Calculated properties

According to rev-vdW-DF2, Ti(HBr)(NH2)Br3* on N/Ti-terminated TiN(100) (remark: a bond is so stretched that an adsorbate may be little more than its pieces; some starts fell apart, so it may be short-lived) has a shortest interfacial Ti–N bond, adsorbate Ti to surface N of 1.98 Å, a nearest-neighbor distance from adsorbate Ti to surface Ti of 2.96 Å, a shortest interfacial Br–Ti bond, adsorbate Br to surface Ti of 2.67 Å, a shortest interfacial N–Ti bond, adsorbate N to surface Ti of 2.15 Å, a length of the Br–H bond in the adsorbed state of 1.44 Å and a longest Ti–Br bond in the adsorbed species of 2.58 Å.